Within DFT-r2SCAN, a Ga atom (neighbours O at 1.82, 1.84 and 1.87 Å; H at 1.53 Å; nearest metal Ga at 3.05 Å; 1.53 Å from the defect) at an O vacancy holding one H (charge -1; as H on metal; the missing O was bonded to 3 Ga; nearest metals Ga at 1.9 Å, Ga at 1.9 Å, Ga at 2.0 Å, Ga at 2.6 Å and Ga at 3.2 Å) in a-Ga₂O₃ (remark: such values missed their lab check; a learned potential made the glass; metals trap two of the electrons) is found to have a quadrupole coupling C_Q of ⁷¹Ga of -23.6 MHz and a field-gradient asymmetry η of 0.49.

Within DFT-r2SCAN, a Ga atom (bonded to 5 O; 3.07 Å from the defect) at interstitial H (charge -1; as a hydroxyl; nearest metals Ga at 2.2 Å, In at 2.6 Å, Ga at 2.8 Å, Ga at 2.8 Å and Ga at 3.1 Å) in amorphous In-Ga-O with In:Ga = 1:5 (remark: such values missed their lab check; a learned potential made the glass; metals trap two of the electrons, and in HSE06 such forms are almost never as stable as charge +1; includes a lasting rearrangement of the glass) is found to have a quadrupole coupling C_Q of ⁷¹Ga of 14.3 MHz and a field-gradient asymmetry η of 0.77.

Within LAK on r²SCAN geometries, a Ga atom (bonded to 4 O; 2.99 Å from the defect) at interstitial H (charge -1; as H on metal; nearest metals Ga at 1.8 Å, In at 1.9 Å, Ga at 2.8 Å, Ga at 3.0 Å and Zn at 3.2 Å) in amorphous mixed oxide of indium, gallium and zinc in the atomic proportions 1:4:1 (remark: such values missed their lab check; a learned potential made the glass; usually not the lowest form at this charge) is found to have a quadrupole coupling C_Q of ⁷¹Ga of 15.0 MHz.

A Ga atom (bonded to 6 O; 2.95 Å from the defect) at interstitial H (charge -1; as H on metal; nearest metals Ga at 1.6 Å, Zn at 2.1 Å, Ga at 2.9 Å, Zn at 3.0 Å and Zn at 3.3 Å) in amorphous Ga-Zn oxide (Ga:Zn = 1:1) was studied in HSE06 on r²SCAN geometries (remark: such values missed their lab check; a learned potential made the glass; usually not the lowest form at this charge), where its quadrupole coupling C_Q of ⁷¹Ga equals 13.9 MHz.

Within DFT-r2SCAN, a Ga atom (bonded to 5 O; 3.98 Å from the defect) at an O vacancy (charge +2; the missing O was bonded to 2 Ga and 1 Zn; nearest metals Zn at 2.2 Å, Ga at 2.4 Å, Ga at 2.9 Å, Zn at 3.3 Å and Ga at 3.3 Å) in amorphous Ga-Zn-O with Ga:Zn = 5:1 (remark: such values missed their lab check; a learned potential made the glass; includes a lasting rearrangement of the glass) is found to have a quadrupole coupling C_Q of ⁷¹Ga of 7.3 MHz and a field-gradient asymmetry η of 0.69.